Simulation summary

PdAu4In2 [Cmmm], Ag_In, on 1 of 8 sublattice sites
functional: MS-B86bl
remark: doubtful: it includes the strain energy of another functional's geometry
substitution energy E_sub: 0.61 eV

AgLi2AsTe4 [I-42m]
functional: r2SCAN+SOC
remark: doubtful: the gap is so narrow that the bands may be crossed or inverted
calculated band-gap energy: 0.13 eV